Calculated properties

Task: estimate the MACE-MPA-0 (machine-learned potential) result for Zr2ZnSi in P4/mmm.
Answer: lowest optical-branch frequency at the BZ center (negative for an imaginary mode) 89.89 cm-1

Task: estimate the HSE06 result for Cd3SnSeTe3 in R3m (on the lattice of Cd3ZnSeTe3).
Answer: lowest optical-branch frequency at the BZ center (negative for an imaginary mode) -30.72 cm-1